Computed values

C1 Hf2 N2 Zr1 (space group I4/mmm) | PBE | V/N: 12 A^3/atom